First-principles data

Within rev-vdW-DF2 with spin-orbit coupling, a parallel bilayer of GaSe-type InTe in AbbA BccB stacking (stacking listed bottom to top, anions in uppercase) (remark: not checked against measurements) is found to have a valence band maximum relative to the vacuum above (at 0.14 of the way from Γ to M) of -5.153 eV, a share of the valence band maximum on layer 1 from the bottom of 47 %, a share of the valence band maximum on layer 2 from the bottom of 53 %, a conduction band minimum relative to the vacuum above (at Γ) of -4.329 eV, a share of the conduction band minimum on layer 1 from the bottom of 49 % and a share of the conduction band minimum on layer 2 from the bottom of 51 %.

a bilayer of H-MoSTe (S-Mo-Te from the bottom) in AbA BaB stacking (stacking listed bottom to top, anions in uppercase) was studied in r2SCAN+rVV10 (remark: not checked against measurements; rough, as the gap is nearly or fully closed), where its valence band maximum relative to the vacuum above (at Γ) equals -3.436 eV, its share of the valence band maximum on layer 1 from the bottom equals 98 %, its share of the valence band maximum on layer 2 from the bottom equals 2 %, its conduction band minimum relative to the vacuum above (at K) equals -3.441 eV, its share of the conduction band minimum on layer 1 from the bottom equals 0.00 % and its share of the conduction band minimum on layer 2 from the bottom equals 100 %.

a vertical stack of monolayer PtSe2 (top) and polar monolayer CuBiP2S6 (bottom) (√3×√3 on 1×1, 30° twist, polar layer lattice-matched by strain, its polarization P directed toward PtSe2, contact at its Cu-side surface) was studied in r2SCAN+rVV10 (remark: not checked against measurements), where its valence band maximum relative to the vacuum above (at 0.40 of the way from Γ to M in the supercell's folded zone) equals -5.872 eV, its share of the valence band maximum on layer 1 from the bottom equals 28 %, its share of the valence band maximum on layer 2 from the bottom equals 72 %, its conduction band minimum relative to the vacuum above (at 0.71 of the way from Γ to K in the supercell's folded zone) equals -4.378 eV, its share of the conduction band minimum on layer 1 from the bottom equals 6 % and its share of the conduction band minimum on layer 2 from the bottom equals 94 %.

a bilayer of MoSiGeN4 (N-Si-N-Mo-N-Ge-N from the bottom) on MoSi2N4 in AbBcBbA BaAcAaB stacking (sites lettered from the bottom, anions in capitals, strained to a common lattice) was studied in HSE06 on r2SCAN+rVV10 geometries (remark: not checked against measurements), where its valence band maximum relative to the vacuum above (at Γ) equals -6.293 eV, its share of the valence band maximum on layer 1 from the bottom equals 25 %, its share of the valence band maximum on layer 2 from the bottom equals 75 %, its conduction band minimum relative to the vacuum above (at K) equals -4.210 eV, its share of the conduction band minimum on layer 1 from the bottom equals 0.00 % and its share of the conduction band minimum on layer 2 from the bottom equals 100 %.

a bilayer of BiTeCl (Te-Bi-Cl from the bottom) in AbC AbC stacking (sites lettered from the bottom, anions in capitals) was studied in HSE06 on r2SCAN+rVV10 geometries (remark: not checked against measurements), where its valence band maximum relative to the vacuum above (at 0.28 of the way from Γ to K) equals -7.373 eV, its share of the valence band maximum on layer 1 from the bottom equals 3 %, its share of the valence band maximum on layer 2 from the bottom equals 97 %, its conduction band minimum relative to the vacuum above (at Γ) equals -5.927 eV, its share of the conduction band minimum on layer 1 from the bottom equals 95 % and its share of the conduction band minimum on layer 2 from the bottom equals 5 %.

an α-In2Se3-type GaInTe3 monolayer ordered Te-Ga-Te-In-Te upward (reversed form (fourfold metal above) on the polar form's lattice, polar form being the one with its fourfold metal below) was studied in PBEsol with spin-orbit coupling (remark: not checked against measurements), where its valence band maximum relative to the vacuum above (at 0.32 of the way from Γ to M) equals -4.592 eV and its conduction band minimum relative to the vacuum above (at 0.95 of the way from Γ to M) equals -4.316 eV.

a parallel bilayer of MgI2 in AbC BcA stacking (sites lettered from the bottom, anions in capitals) was studied in HSE06 on r2SCAN+rVV10 geometries (remark: not checked against measurements), where its valence band maximum relative to the vacuum above (at Γ) equals -7.030 eV, its share of the valence band maximum on layer 1 from the bottom equals 50 %, its share of the valence band maximum on layer 2 from the bottom equals 50 %, its conduction band minimum relative to the vacuum above (at M) equals -2.630 eV, its share of the conduction band minimum on layer 1 from the bottom equals 50 % and its share of the conduction band minimum on layer 2 from the bottom equals 50 %.

a bilayer of GaSe-type In2SeTe (Se-In-In-Te from the bottom) in AbbA BaaB stacking (stacking listed bottom to top, anions in uppercase) was studied in HSE06 on r2SCAN+rVV10 geometries (remark: not checked against measurements), where its valence band maximum relative to the vacuum above (at 0.15 of the way from Γ to K) equals -5.571 eV, its share of the valence band maximum on layer 1 from the bottom equals 60 %, its share of the valence band maximum on layer 2 from the bottom equals 40 %, its conduction band minimum relative to the vacuum above (at Γ) equals -4.030 eV, its share of the conduction band minimum on layer 1 from the bottom equals 36 % and its share of the conduction band minimum on layer 2 from the bottom equals 64 %.

Within LDA, a bilayer of GaSe-type Ga2SSe (Se-Ga-Ga-S from the bottom) on HfS2 in AbC BccB stacking (stacking written from the bottom layer up, anion sites capitalized, lattice mismatch fully accommodated by strain) (remark: not checked against measurements) is found to have a valence band maximum relative to the vacuum above of -6.225 eV and a conduction band minimum relative to the vacuum above of -5.567 eV.

Within LDA, an α-In2Se3-type GaInS3 monolayer ordered S-Ga-S-In-S upward (initialized polar with the tetrahedrally coordinated metal underneath the octahedrally coordinated one, then relaxed) (remark: not checked against measurements) is found to have a valence band maximum relative to the vacuum above of -6.960 eV and a conduction band minimum relative to the vacuum above of -6.081 eV.

a bilayer of SnSSe (Se-Sn-S from the bottom) on ZrSe2 in AbC AcB stacking (stacking written from the bottom layer up, anion sites capitalized, lattice mismatch fully accommodated by strain) was studied in HSE06 on r2SCAN+rVV10 geometries (remark: not checked against measurements), where its valence band maximum relative to the vacuum above (at Γ) equals -6.394 eV, its share of the valence band maximum on layer 1 from the bottom equals 99 %, its share of the valence band maximum on layer 2 from the bottom equals 1 %, its conduction band minimum relative to the vacuum above (at M) equals -5.300 eV, its share of the conduction band minimum on layer 1 from the bottom equals 97 % and its share of the conduction band minimum on layer 2 from the bottom equals 3 %.

a 4-layer stack of MoSi2N4 in AbBcBbA BcCaCcB CaAbAaC BcCaCcB stacking (stacking listed bottom to top, anions in uppercase) was studied in r2SCAN+rVV10 (remark: not checked against measurements), where its valence band maximum relative to the vacuum above (at Γ) equals -5.323 eV, its share of the valence band maximum on layer 1 from the bottom equals 89 %, its share of the valence band maximum on layer 2 from the bottom equals 11 %, its share of the valence band maximum on layer 3 from the bottom equals 0.00 %, its share of the valence band maximum on layer 4 from the bottom equals 0.00 % and its conduction band minimum relative to the vacuum above (at K) equals -3.692 eV.